r²SCAN gives Al3Ga2Sc3P8 (space group #35) ((001)-plane biaxial strain: +1.6%, cell clamped out of plane) a direction-averaged hole mass mh (harmonic mean) of 1.446 m_0, a strain energy of 5.565 meV per atom and a mean biaxial stress (tension positive) of 2.509 GPa.
HSE06 predicts that CuIr3Zr2Si4 (space group #115) (+2% isotropic strain within the (001) plane) has a cell volume per atom of 15.6 A^3/atom.
evGW@r²SCAN gives MgC2 (space group #136) (-0.75% isotropic strain within the (110) plane) a calculated E_gap of 5.16 eV.
mBEEF predicts that Ni2Hf2SiGe3 (space group #38) has a calculated E_gap of 0.00 eV.
PBEsol predicts that Ni4Pd4Fe (space group #12) (-1% isotropic strain within the (100) plane) has a cell volume per atom of 12.4 A^3/atom.
LDA+SOC predicts that Co5Pt2Fe3 (space group #123) has a magnetic moment of 1.71 μB per atom.
HSE06 predicts that PtAgMo (space group #65) has a Debye temperature (elastic) of 307.7 K.
PET-MAD-S 1.6 (machine-learned potential) predicts that Pt2PN3 (space group #4) has a softest optical mode frequency at q = 0 (negative if unstable) of 136.5 cm⁻¹.
r²SCAN gives Pt8Ni (space group I4/mmm) (remark: doubtful: it includes the strain energy of another functional's geometry) an E_f of -0.04 eV/atom.
MACE-MPA-0 (machine-learned potential) gives CrTa7 (space group #139) an elastic tensor component C44 of 36.94 GPa, a Hill-averaged Poisson ratio of 0.399, a longitudinal wave velocity of the polycrystalline aggregate of 4.163 km/s, an isotropic aggregate VS of 1.706 km/s and a Debye temperature (elastic) of 222.2 K.
r²SCAN predicts that Al3Rh5 (space group #65) (+2% isotropic strain within the (010) plane) has a cell parameter a of 6.501 Å, a lattice parameter b of 8.138 Å, a cell parameter along the c axis of 4.176 Å, a density of 8.952 g/cc, a mean nearest-neighbour (NN) spacing of 2.578 Å and a minimum first-shell distance around Rh of 2.547 Å.
PBEsol gives TaNaO2 (space group #194) a cell volume per atom of 10.8 A^3/atom.
PBEsol predicts that AlRu4Nb2Ti (space group #166) has a N(E) within ~0.2 eV of EF of 0.398 states/eV per atom, a GH of 114.0 GPa, a Young's modulus (Voigt–Reuss–Hill average) of 296.5 GPa, an elastic tensor component C11 of 397.5 GPa, an elastic tensor component C12 of 169.2 GPa and an elastic tensor component C13 of 176.7 GPa.
PBEsol gives titanite-type CaGe2O5 (space group C2/c) an E_f of -2.21 eV/atom.
HSE06 predicts that Cd3BeMg2Te6 (space group #156) ((0001)-plane biaxial strain: -1.5%, cell clamped out of plane) has a mean nearest-neighbour (NN) spacing of 2.700 Å, a minimum first-shell distance around Mg of 2.746 Å and a longest Mg bond length in the first coordination shell of 2.778 Å.
rev-vdW-DF2 predicts that CuSn2Zn3O6 (space group P4mm) has a magnetic moment of 0.02 μB per atom.